We ran r2SCAN+rVV10 on MoMgO₄ in C2/c (remark: doubtful) and found that its hole mass (harmonic mean over directions) is 1.452 m_e. We ran DFT-PBEsol on Ga4BP5 in R3m and found that its hole mass (harmonic mean over directions) is 0.224 m_e. We ran DFT-r2SCAN on Fe₄As₃PSe₄ in P-1 (P-1 order with 50% unlike pairs) and found that its hole mass (harmonic mean over directions) is 1.708 m_e and its energy relative to the P1 order with 50% unlike pairs is -1.516 meV/atom. When GaY₃O₆ in Cmc2₁ (+2% biaxial strain in the (001) plane) is calculated with LMBJ (remark: doubtful), the hole mass (harmonic mean over directions) is 2.048 m_e. We ran DFT-r2SCAN on Bi₂Ca₃ in R-3c (on the lattice of Sr3Bi2) and found that its hole mass (harmonic mean over directions) is 0.314 m_e. We ran mBJ on Ruddlesden-Popper SnBa₂O₄ (at 3 GPa) and found that its hole mass (harmonic mean over directions) is 1.915 m_e and its median energy of the optical transitions is 9.932 eV. When CsCu2P in I41/amd (at 2 GPa) is calculated with WC, the hole mass (harmonic mean over directions) is 0.732 m_e. We ran DFT (LDA) on Bi2Sb2STe5 in R3m (+2% uniaxial strain along [11-20], other dimensions held) and found that its hole mass (harmonic mean over directions) is 0.229 m_e. When RbGdSeS in P2/m is calculated with DFT-HSE06, the hole mass (harmonic mean over directions) is 0.460 m_e, the shear modulus (Hill average) is 24.78 GPa, the Young's modulus (Hill average) is 61.50 GPa, the largest spin moment on one atom is 7.026 μB, the Poisson's ratio (Hill average) is 0.241 and the longitudinal speed of sound in a polycrystal is 3.843 km/s. We ran DFT-r2SCAN on Sc₂AgLiSe₄ in I-4 (remark: doubtful) and found that its hole mass (harmonic mean over directions) is 1.903 m_e. We ran DFT (LDA) on Na2H4InO4I in P4/nmm (remark: doubtful) and found that its hole mass (harmonic mean over directions) is 1.271 m_e. When VBaAsO₆ in P312 is calculated with DFT-r2SCAN, the hole mass (harmonic mean over directions) is 2.044 m_e.